Q: What does HSE06 give for a regular C-C bond with added S near the interface of SiO2 on the polar faces of 4H-SiC (model 4) (4H-SiC(0001) Si-face/SiO2, interface no. 1, 1.1 Å on the semiconductor side) (remark: one site in one model)?
A: The net spin moment (charge state -1) is 1 μB, the length of the S atom's shortest bond, to C (charge state -1) is 1.755 Å, the intrinsic atomic orbital (IAO) charge of the S atom (charge state -1) is -0.09 e and the largest Hirshfeld spin of one atom, on S (charge state -1) is 0.41 μB.